First-principles data

crystal	system	method	remark	per-bond log10 TST rate (rate in s⁻¹) for 1 M etchant at T = 80 °C
aqueous cleavage of the Si-F bond of Si(OSiH3)3-F (a cluster model of fluorinated SiO2) by NH3	3 further explicit waters, etchant at 1 mol/L, associative path	r²SCAN-D4/SMD//B3LYP-D4	this method missed its lab check; the change with temperature is unreliable	-1.8